{"compound": "MgPdAu6", "space_group": "I4/mmm", "system": "-2.4% equibiaxial strain in (001), other strain components zero", "method": "DFT-r2SCAN", "density of states within about 0.2 eV of the Fermi energy [states/eV per atom]": 0.277, "mean in-plane stress σ∥ (positive = tensile) [GPa]": -8.456}
{"compound": "IrRu7", "space_group": "Fm-3m", "method": "DFT (LDA)", "density of states within about 0.2 eV of the Fermi energy [states/eV per atom]": 1.006}
{"compound": "ZrPdHg2", "space_group": "P4/mmm", "method": "MS-PBEl", "density of states within about 0.2 eV of the Fermi energy [states/eV per atom]": 0.882}
{"compound": "TiCo2NiAl2", "space_group": "Amm2", "method": "DFT-PBEsol", "density of states within about 0.2 eV of the Fermi energy [states/eV per atom]": 0.674}
{"compound": "IrGa", "space_group": "Pnma", "method": "SCAN", "density of states within about 0.2 eV of the Fermi energy [states/eV per atom]": 0.488}
{"compound": "SrYMg4Pt2", "space_group": "Amm2", "system": "+2% strain along [100], no Poisson relaxation", "method": "DFT-HSE06", "density of states within about 0.2 eV of the Fermi energy [states/eV per atom]": 0.445}
{"compound": "Mo2Ag3Co3", "space_group": "Amm2", "system": "ε_[010] = +3%, uniaxial", "method": "WC", "density of states within about 0.2 eV of the Fermi energy [states/eV per atom]": 1.159, "highest spin moment of any atom [Bohr magnetons]": 0.000}
{"compound": "CoSn", "space_group": "Pm-3m", "method": "LDA+SOC", "density of states within about 0.2 eV of the Fermi energy [states/eV per atom]": 1.067, "average band velocity magnitude at EF [10⁵ m/s]": 2.400, "highest spin moment of any atom [Bohr magnetons]": 0.541}
{"compound": "rock salt plutonium monoantimonide", "system": "+2.25% equibiaxial strain in (001), other strain components zero", "method": "DFT-r2SCAN", "density of states within about 0.2 eV of the Fermi energy [states/eV per atom]": 1.356, "average band velocity magnitude at EF [10⁵ m/s]": 1.525, "spin polarization near the Fermi level [%]": 97.77, "highest spin moment of any atom [Bohr magnetons]": 4.956, "strain-induced change in total energy [meV per atom]": -10.62, "mean in-plane stress σ∥ (positive = tensile) [GPa]": 2.890, "expt.": "unstrained PuSb (Fm-3m): ordered moment 0.63 μB (for Pu)"}
{"compound": "In2GeTe4", "space_group": "I-4m2", "system": "constrained to the Bi2GeTe4 lattice", "method": "DFT (LDA)", "density of states within about 0.2 eV of the Fermi energy [states/eV per atom]": 0.644}
{"compound": "Au5Zn4Ge", "space_group": "P4/mmm", "method": "DFT-r2SCAN", "density of states within about 0.2 eV of the Fermi energy [states/eV per atom]": 0.223}
{"compound": "Fe2PtAl3", "space_group": "P4/mmm", "system": "ε_[100] = -1%, uniaxial", "method": "DFT (LDA)", "density of states within about 0.2 eV of the Fermi energy [states/eV per atom]": 0.744, "spin polarization near the Fermi level [%]": -35.22, "highest spin moment of any atom [Bohr magnetons]": 0.261}